1. a-In–Ga–Zn–O with cation ratio In:Ga:Zn = 3:2:1, O atom (bonded to 1 In, 1 Ga and 2 Zn; 3.09 Å from the defect) at an O vacancy (charge 0; the missing O was bonded to 3 In and 1 Zn; nearest metals In at 1.9 Å, Zn at 1.9 Å, In at 2.1 Å, In at 3.2 Å and Zn at 3.5 Å): DFT (r2SCAN) (remark: not checked against measurements; a learned potential made the glass; it may ionize in a larger cell; with the core hole its sign may differ) initial-state O 1s binding energy relative to the average for oxygen in the defect-free film 0.53 eV, defect-induced initial-state shift in the O 1s binding energy of the same atom 0.10 eV